Calculated properties

* gas-phase dissociative ionization e⁻ + MnCp(CO)(CNMe) → MnCp(CO)⁺ + CNMe + 2 e⁻, CNMe: methyl isocyanide: r2SCAN-D4//ωB97X-D3(BJ) (remark: not checked against measurements; a ground state's spin is unsure) thermochemical threshold at 0 K 8.11 eV
* a-Si:H supercell of composition H12Si108 (hydrogen atomic fraction 10%), reaction Si-H + NH3 → Si-NH2 + H2 of one molecule with one Si-H bond, at a 1.5 Å bond chosen as representative, where the Si under attack has one H neighbor at 1.50 Å and three Si at 2.33, 2.35 and 2.48 Å, and the leaving H is bound to 1 Si: transition-state theory on r2SCAN+rVV10 (remark: not checked against measurements; a learned potential made the glass; other bonds change too; the highest of 2 saddles; the molecule is no longer intact at the start; no tunnelling or back reaction) base-10 logarithm of the ZPE-inclusive rate prefactor in s⁻¹ at 25 °C 15.8, common logarithm of the rate constant in s⁻¹ at T = 400 °C, given a molecule neighboring the bond 10.5, base-10 logarithm of the ZPE-inclusive rate prefactor in s⁻¹ at 400 °C 14.3, common logarithm of the rate constant in s⁻¹ at T = 900 °C, given a molecule neighboring the bond 11.7, base-10 logarithm of the ZPE-inclusive rate prefactor in s⁻¹ at 900 °C 13.9
* SiO2 with an amorphous structure, one NH3 molecule, at one cell's bottleneck, in a ring of 11 Si and 11 O atoms, centred 2.2 Å from the nearest atom of the undisturbed glass, closest contact H to O 2.10 Å: transition-state theory on r2SCAN+rVV10 (remark: not checked against measurements; a learned potential made the glass; a lower path may be missing; uncertain by an order of magnitude or more; a real film may be far more permeable) log10 P at 200 °C for that cell (dilute-gas permeability P in mol/(m·s·Pa)) -20.7, log10 P at 400 °C for that cell (dilute-gas permeability P in mol/(m·s·Pa)) -18.9, log10 P at 900 °C for that cell (dilute-gas permeability P in mol/(m·s·Pa)) -17.0
* zircon (ZrSiO4), W_i center, Δμi = 0 for all elements, relative to the elemental phases: HSE06 (remark: a lower state may be missing; a hybrid suits this metal reservoir poorly; not checked against measurements) charge-state +4 formation energy (EF at the VB maximum) -6.48 eV
* SiO2 on polar GaN surfaces, O atom (bonded to 1 Si at 1.61 Å and 1 Ga at 1.83 Å with an angle of 155°; 3.0 Å from the defect's centre; 1.0 Å into the amorphous SiO2 from the interface at the Ga face (0001) of GaN) at a Ga dangling bond (backed by three N) with added Cl (charge 0; 0.1 Å into the amorphous SiO2 from the interface at the Ga face (0001) of GaN) in a stack: HSE06 (remark: one small model of the interface) ground-state intrinsic atomic orbital charge q_IAO of O -0.88 e
* HfO2 with an amorphous structure, one triplet O2 molecule, one amorphous cell, at the diffusion path's bottleneck, nearest atom 1.52 Å from its center in the gas-free matrix, minimum penetrant–matrix distance O–O 2.11 Å: transition-state theory on r2SCAN+rVV10 (remark: not checked against measurements; a learned potential made the glass; bonds of the glass change; the search can miss sites where the gas takes an electron or reacts; for the intact gas, which may also react with the glass; the gas only turns or shifts at the saddle; the gas is partly an ion, which semilocal DFT favours; some of the gas's spin passes to the glass; a lower path may be missing; uncertain by an order of magnitude or more; a real film may be far more permeable) log10 P at 25 °C for that cell (dilute-gas permeability P in mol/(m·s·Pa)) -79.9, log10 P at 200 °C for that cell (dilute-gas permeability P in mol/(m·s·Pa)) -56.1, log10 P at 400 °C for that cell (dilute-gas permeability P in mol/(m·s·Pa)) -44.0
* glassy In2O3, O atom (bonded to 4 In; 2.71 Å from the defect) at an O vacancy holding one H (charge +1; as H on metal; the missing O was bonded to 4 In; nearest metals In at 2.0 Å, In at 2.3 Å, In at 2.4 Å, In at 2.8 Å and In at 4.0 Å): HSE06 on r2SCAN geometries (remark: such values missed their lab check; a learned potential made the glass) nuclear quadrupole coupling constant C_Q of ¹⁷O 2.17 MHz
* rhombohedral yttrium oxyfluoride (space group R-3m), Cr_Y center: HSE06 r_min(Cr–O), charge state q = 0 1.88 angstrom, off-center displacement of Cr (charge state 0) 0.45 angstrom, r_min(Cr–O), charge state q = -1 1.97 angstrom, off-center displacement of Cr (charge state -1) 0.75 angstrom, r_min(Cr–O), charge state q = -2 1.97 angstrom, off-center displacement of Cr (charge state -2) 0.92 angstrom
* trigonal tungsten semicarbide (space group P-31m), Sc_W center, chemical potentials bounded by the elemental phases or spontaneous vacancy formation, competing compounds not considered: RPBE on r2SCAN geometries (remark: not checked against measurements) Sc impurity formation energy in the W-rich limit, referenced to bulk Sc -1.43 eV, Sc impurity formation energy in the C-rich limit, referenced to bulk Sc -1.48 eV
* C (space group Fd-3m), Zr on C's site, charge -1, spin 1/2, about D2d symmetry: r2SCAN on HSE06 geometries total spin population on the C atoms 0.58 electrons, total spin population on the Zr atoms 0.42 electrons
* amorphous InGaZnO_x (In/Ga/Zn molar ratio 2/1/1), metal with a share of the trapped electrons at an O vacancy holding one H (charge -1; with two electrons trapped on metals): r²SCAN (remark: such values missed their lab check; a learned potential made the glass; most sites may ionize in a larger cell; some sites aren't minima in HSE06; some sites include a lasting rearrangement of the glass; most sites are probably less stable than at charge +1) absolute ⁷¹Ga C_Q (highest of 21 sites where that metal is Ga) 38.8 MHz, standard deviation (1σ) of the magnitude of the ⁷¹Ga quadrupolar coupling constant C_Q over 21 sites where that atom is Ga 6.3 MHz, average magnitude of ⁷¹Ga C_Q in GaO_3 environments (16 sites) 21.0 MHz, average magnitude of ⁷¹Ga C_Q in GaO_4 environments (3 sites) 17.6 MHz
* the aqueous cleavage of the Zn-O bond of Zn(OH)(H2O)2-OSn(OH)3 (a cluster model of an oxide of In, Ga, Zn or Sn, such as IGZO or ITO) by F⁻, 3 further explicit waters, etchant at 1 mol/L, a path on which the metal first binds the new group: ωB97M-V/SMD//B3LYP-D4 (remark: this method missed its lab check; includes the metal's uptake of water; the metal may hold too few waters; forms with a further bridge, which can be much lower, were left out) electronic energy of the first transition state (Zn-F bond formation) relative to the separated reactants -155.5 kJ mol⁻¹
* SnO2 with an amorphous structure, reaction Sn-O + H2O → Sn-OH + H-O of one molecule with one Sn-O bond, for one representative 2.22 Å Sn–O bond, attacked Sn coordinated by 7 O, leaving O by 3 Sn, at 113° and 139° to the breaking bond: r2SCAN+rVV10 (remark: barely checked against measurements; a learned potential made the glass; probably about 0.2 eV too low, to judge by coupled cluster on molecules; the search is unsure in glasses with a metal; the attacked bond doesn't fully break) ETS (vs. free gas + empty glass) 1.94 eV
* reaction MoH2(EtCp)2* → MoH2(cyclo[C(CHCH3)CHCHCHCH])(EtCp)* + H* on Mo(110) precovered with 9.1 O per nm², A = 1.75 nm²: harmonic transition-state theory on r2SCAN+rVV10//rev-vdW-DF2 (remark: the same calculation in rev-vdW-DF2 missed its lab check on clean surfaces' barriers; an adsorbate's ring lies on the surface, and has nearly left its metal; may be too fast, as any rise to the separated fragments isn't counted) log10 of the forward rate constant in s⁻¹ at 200 °C 9.0, log10 of the forward rate constant in s⁻¹ at 300 °C 9.6, log10 of the forward rate constant in s⁻¹ at 400 °C 9.9
* first intermediate in the aqueous oxidation of the Ge-Ge bond of Ge(OH)3-GeH3 (a cluster model of germanium) by peracetic acid with HF, 3 further explicit waters, etchant at 1 mol/L, its parts already together, multistep oxidation; at this point: adduct: B3LYP-D4/C-PCM internuclear distance of the scissile Ge–Ge bond to the leaving group 2.438 angstrom, length of the new Ge-F bond 1.888 angstrom, ∠(new ligand–central atom–leaving group) 95 °
* Ru(Me-amd)2(CO)2 adsorbed on Ru(0001), Me-amd: N,N'-dimethylacetamidinate: detailed balance with unit sticking on rev-vdW-DF2 (remark: this method missed its lab check on binding energies) log10(k_des/s⁻¹) at 200 °C -25.3, log10(k_des/s⁻¹) at 300 °C -16.6, log10(k_des/s⁻¹) at 400 °C -10.4
* cubic ZnS (F-43m) with Al on 6.25% of the Zn sites (1.6×10²¹ cm⁻³), periodic array of neutral dopants, at the undoped r2SCAN lattice, no spin-orbit coupling: HSE06 on r2SCAN geometries (remark: this method missed its lab check; the Fermi level is uncertain; the sampled k-points may miss some valleys) EF − E_VBM 4.488 eV, shift of the absorption edge to higher energy 1.281 eV
* pristine Cu(111), C atom (in C11H10Co2O5; bonded to H, C and 2 Co) of the adsorbed product of the step CCTBA → CO* + C11H10Co2O5* (CCTBA dissociates at its Co-C bond), 1.14 nm⁻² coverage: r2SCAN ΔSCF on r2SCAN+rVV10 geometries (remark: its lab check passed, but had no case like this; the product may have lower forms) binding energy of the C 1s photoemission line (zero at the Fermi level, calibrated using one measured line) 283.77 eV
* Si–Si bond oxidation in SiHF2-SiH3 (Si cluster model) by aqueous ClO⁻, stepwise oxidative pathway, 1 M etchant, 3 added explicit waters: r2SCAN-D4/SMD//B3LYP-D4 (remark: this method missed its lab check; the vibrations don't confirm a saddle) first transition-state free energy referenced to the reactants at infinite separation (silicon–oxygen bond formation, 25 °C) 29.6 kJ mol⁻¹
* Ge (space group P63/mmc), hexagonal-diamond structure, in tension along [0001], other stresses relaxed: r²SCAN min. Ge-Ge distance at max. stress (neighbors defined at zero strain) 2.49 angstrom, maximum Ge-Ge distance at maximum stress among pairs that are neighbors at zero strain 2.89 angstrom
* sapphire (aluminum oxide), nearest-neighbor C_O–Y_Al pair, charge +3, spin 1/2, about C1 symmetry, nucleus: O with 4 Al at 1.84 to 2.00 Å, 2.57 Å from the atom with the most spin: PBEsol on HSE06 geometries Fermi contact hyperfine coupling a_iso of ¹⁷O -7.18 MHz, anisotropic ¹⁷O hyperfine coupling constant b (A∥ = a + 2b) -6.10 MHz, eQV_zz/h at the ¹⁷O nucleus 2.62 MHz, Voronoi spin population of the atom 0.036 electrons
* orthorhombic Pca2₁ Hf0.5Zr0.5O2, (101) film with εxx = εyy = +2% in the film plane, one Hf16Zr16O64 SQS supercell, all polar units switched together via the tetragonal phase: r²SCAN (remark: the same calculation in r2SCAN+rVV10 missed its lab check; the tetragonal structure is distorted; real films switch at far lower fields) intrinsic coercive field from the maximum slope of the switching path, forward 8.9 MV/cm, homogeneous-switching coercive field from the path's steepest slope, backward 9.3 MV/cm
* aqueous conversion of [WO2(C3H3O4)2(OH)]⁻ (distorted octahedral, singlet, ligand bound by 3 carboxyl O, protonated at carboxyl O ×2) to [WO2(C3H2O4)(C3H3O4)]⁻ (octahedral, singlet, ligand bound by 4 carboxyl O, protonated at carboxyl O), balanced by liquid water; ligand, in any protonation state: malonate: LC-ωPBE-D3(BJ)/SMD//B3LYP-D4 with no outer waters (remark: not checked against measurements) standard Gibbs free energy change at 25 °C -5.5 kJ mol⁻¹
* layered hexagonal (held flat) Zn0.67Mg0.33O with Hf on 4.17% of the cation sites and compensating vacancies on 4.17% of the cation sites, stress-free, one quasi-random Zn28Mg16Hf2O48 cell: r²SCAN (remark: not checked against measurements) energy relative to the wurtzite phase 19.8 meV per formula unit
* oxygen interstitial near the interface between orthorhombic Hf0.5Zr0.5O2(100) and amorphous SiO2, 5.6 Å into the orthorhombic Hf0.5Zr0.5O2 from interface 2, bonded to 2 Hf + 1 O at charge 0, bonded to 2 Hf + 1 Zr at charge -2: HSE06 (remark: one site in one model; this method missed its lab check) Fermi-contact term A_iso for O-17, atom of highest spin density, q = -1 -75.1 MHz
* aqueous cleavage of the Si-Si bond of SiF-Si at a corner of a ten-atom cage cut from silicon and capped with H, as on a (111) face (a cluster model of silicon) by water (helped by H3PO4), 3 added explicit waters, c(etchant) = 1 mol/L, associative path instead of the lowest path located: LC-ωPBE-D3(BJ)/SMD//B3LYP-D4 (remark: this method missed its lab check; rough, as a constrained structure stands in for a saddle) largest free energy barrier at 25 °C measured from the reactants or any preceding minimum 126.8 kJ mol⁻¹
* reaction TiCl4(gas) + 3 SiH3CH3(gas) ⟶ TiSi(solid) + 2 SiCl2(gas) + 3 H2(gas) + 3 CH4(gas): CCSD(T) with measured sublimation enthalpies and rev-vdW-DF2's formation energy of the solid enthalpy change of the reaction at 298 K 1.75 eV
* Ag (space group Fm-3m), Ti migration by the vacancy mechanism, on Ag's site, paired with a vacancy of Ag: r²SCAN (remark: this method missed its lab check on differences between solutes) activation energy for diffusion including vacancy formation, thermal equilibrium vacancies 1.55 eV, activation energy for diffusion with a frozen-in vacancy concentration 0.71 eV
* NH3 adsorbed on Ir(211) with an F precoverage of 14.6 nm⁻², A = 1.09 nm²: rev-vdW-DF2 (remark: the layer has a lower arrangement that the search missed) shortest adsorbate-to-substrate N–Ir bond distance 2.11 angstrom, d_N–H of the adsorbed species 1.03 angstrom
* aqueous cleavage of the Si-Sb bond of SiH2(OH)-SbH2 (a cluster model of antimony-doped silicon) by HF2⁻ with NH4⁺, 3 extra explicit H2O, [preassociated etchant] = 1 M, associative mechanism: ωB97M-V/C-PCM//B3LYP-D4 (remark: this method missed its lab check; the change with temperature is unreliable) log10 of the reaction rate per bond in 1/s from the Eyring equation at 80 °C with the preassociated etchant complex at 1 M 4.0
* 4H-silicon carbide, nearest-neighbor Mg_Si–P_C pair, on the quasi-cubic site of C and the quasi-cubic site of Si, net spin 1 μB at charge 0 and 0 μB at charge -1: HISS (remark: such values missed their lab check) vertical optical emission energy, conduction band to defect, charge 0 before capture 2.05 eV, vertical excitation energy from the defect level to the CBM, initial charge state -1 3.01 eV, vertical emission energy for radiative hole capture at charge state -1 0.67 eV, vertical photoionisation energy for hole release from charge state 0 1.63 eV
* ferroelectric orthorhombic (Pca2_1) Hf0.5Zr0.5O2(001) sandwiched between TaC(110) electrodes under short-circuit conditions, 8 cation planes thick, ordered alloy, rock-salt TaC strained to fit the film, abrupt single-domain model, polarization counted from cubic fluorite, at the interface that the polarization points away from: r2SCAN+rVV10 (remark: not checked against measurements; the film reconstructed here) interlayer spacing between the last cation layer of the film and the first electrode layer 2.52 angstrom, interface-plane rumpling on the electrode side 0.36 angstrom, net charge of the nearer electrode half by Bader partitioning, normalised to interface area 2.17 e/nm², mean QTAIM charge of the outermost O atoms in the film -1.33 e, maximum height of the film's O atoms above its outermost cation plane 1.24 angstrom